Crystal	Space group	Case	Theory	Result
MgBeCd4Se2Te4	C2, #5	+2% uniaxial strain along [010]	BEEF-vdW	volume 31.8 Å³/atom
BiVO4	C2/m, #12	on the lattice of InVO4	HSE	calculated energy band gap 3.09 eV
2H-YCuO2	P63/mmc	+0.8% uniaxial strain along [0001]	r²SCAN	mean lateral strain ε_lat -0.283 %
CaRh2GaSi	I4mm	-	GGA-PBEsol	elastic tensor component C33 166.3 GPa; elastic tensor component C44 54.85 GPa; Poisson's ratio from the Hill-averaged bulk and shear moduli 0.288; longitudinal sound velocity v_l (polycrystalline) 5.373 km s⁻¹; speed of sound (shear waves, polycrystal) 2.934 km s⁻¹; Debye characteristic temperature from elastic data 378.4 K